DFT results

formula, symmetry, case, theory, remark, result, experimental value
Br1 Mn1 S2 Sb1, C2/m, "(010) facet, film thickness 5.7 Å", DFT-PBEsol, -, max. atomic spin moment m_s 4.328 μB, -
Heusler-type trimanganese silicide, -, "(110) facet, film thickness 7.9 Å", RPBE, doubtful, average DOS within approximately ±0.2 eV of the Fermi level 0.933 states/eV per atom; max. atomic spin moment m_s 2.048 μB, -
ordered Al₀.₅Ga₀.₅H₃, Imma, -, AM05, -, volume per atom 12.3 Å^3/atom, -
Al1 As1 Ga2 Sb2, P3m1, "(11-20) facet, film thickness 6.5 Å", DFT-PBE, -, computed band gap E_g 0.22 eV, -
4H-copper, P6₃/mmc, "(0001) facet, film thickness 10.5 Å", PBE+D4, -, work function 4.73 eV, Cu (Fm-3m): work function = 4.59 eV
ordered AlP₀.₅As₀.₅, R3m, "(11-20) facet, film thickness 13.8 Å", PBEsol+D3(BJ), -, electron affinity (EA) 4.61 eV, -
F4 In1 Na1, R-3m, "(11-20) facet, film thickness 5.8 Å", DFT-PBE, -, electron affinity (EA) 4.49 eV, -
SnBiSbTe4, R3m, "sheet, 2 layers", vdW-DF-cx, doubtful, electron affinity (EA) 4.36 eV, -
Pd3 Pt5 Se8, P1, -, DFT-PBEsol, -, crystallographic density D_x 10.24 g/cc; nearest-neighbor distance averaged over all atoms 2.429 angstrom; a 6.714 angstrom; lattice parameter b 6.718 angstrom; lattice parameter c 6.924 angstrom; average nearest-neighbor distance around Pd (CN = 4) 2.452 angstrom, -
α-cristobalite silicon dioxide, -, "(100) facet, film thickness 10.1 Å", DFT-PBEsol, -, γ_surf 2.04 J/m², "SiO2 (phase not stated): mean surface energy = 0.2577 J/m² (powder, filler surface in air, sum of dispersion and polar components, gravimetric wetting measurement)"
ordered Sc₀.₇₅Al₀.₂₅N, P-43m, -, WC, -, computed band gap E_g 2.50 eV, -
ordered Ge₀.₁₂₅Si₀.₈₇₅, R3, "Bi-for-Ge substitution (Bi_Ge), site fraction 1/4", DFT-PBE, -, average DOS within approximately ±0.4 eV of the Fermi level 0.192 states/eV per atom, -
Bi1 Sb3 Se6, Cm, "neutral vacant Sb site (Va_Sb) (site 2 of 3), 30-atom host supercell", r²SCAN+D4, -, computed largest gap near E_F 0.379 eV; computed electronic gap between occupied and empty levels 0.000 eV, -
lithium cuprate, Immm, "(010) facet, film thickness 7.2 Å", DFT (LDA), -, magnetization M 0.18 μB per atom, -
zirconium germanate, Cmmm, -, rigid-ion Morse (force field), -, arithmetic mean of the Voigt and Reuss shear moduli 135.3 GPa; polycrystalline Young's modulus (Hill) 348.6 GPa, -
As1 Ga3 P2, Imm2, "(010) facet, film thickness 11.7 Å", HSE06@PBE, -, computed E_g^dir 2.251 eV, -
Al1 Co2 Nb1, P4/mmm, -, DFT-PBEsol, -, average DOS within approximately ±0.4 eV of the Fermi level 0.788 states/eV per atom, -
ordered NiGe₀.₅Si₀.₅, Pmc2₁, "(010) facet, film thickness 16.9 Å", r²SCAN+rVV10, -, average DOS within approximately ±0.2 eV of the Fermi level 0.407 states/eV per atom, -
TiAl4, -, "(100) film, about 11 Å thick ({210} on the underlying cubic axes), with Ga for the outermost Al", DFT-PBE, -, nearest-neighbor distance averaged over all atoms 2.734 angstrom; out-of-plane distance between the outermost atoms 10.17 angstrom; nearest-neighbour distance from a substitution site to the rest of the slab 2.762 angstrom, -
MoReS4, Cm, -, rVV10, -, average DOS within approximately ±0.2 eV of the Fermi level 0.442 states/eV per atom, -
ordered Mg₀.₅Zn₀.₅O, P-6m2, -, DFT (LDA), -, computed band gap E_g 1.42 eV, "Mg0.5Zn0.5O (alloy): band gap = 4.5 eV (film, metastable solid solution)"
B1 sodium fluoride, -, -, DFT-PBE, -, Γ-point frequency of the computational cell's topmost phonon branch 274.5 cm-1, -
ordered GeS₀.₅Se₀.₅, P2₁/m, "ultrathin sheet, 1 ML", vdW-DF-cx, -, cleavage energy 0.59 J/m², -
TiNbCo4, F-43m, "Ru substituting for Co, 1 in 16", AM05, doubtful: it includes the strain energy of another functional's geometry, substitution energy E_sub 0.27 eV, -